First-principles data

At the LDA level, Mn2Te6Ti (P-3m1, #164) shows a DOS within ~0.2 eV of E_F of 0.711 states/eV per atom, a spin polarization near the Fermi level of -29.77 %, a maximum site-projected spin moment of 2.661 Bohr magnetons, a MAE (positive for easy axis) of 0.375 meV/atom, a magnetocrystalline anisotropy energy per unit volume (positive values favor an easy axis) of 2.360 MJ/m³ and an element-resolved orbital moment for the most magnetic element of 0.068 Bohr magnetons.
According to TM, Si4CSn3 (Pmm2) (+2% biaxial strain in the (001) plane, other dimensions held) has a DOS within ~0.2 eV of E_F of 0.145 states/eV per atom.
According to SG4, AlCu (Cmcm, #63) has a DOS within ~0.2 eV of E_F of 0.261 states/eV per atom and an average Fermi velocity of 10.54 10⁵ m/s.
According to vdW-DF-cx, ordered Sr2.5Ca0.5Li2 (P4/mmm, #123) has a DOS within ~0.2 eV of E_F of 0.864 states/eV per atom.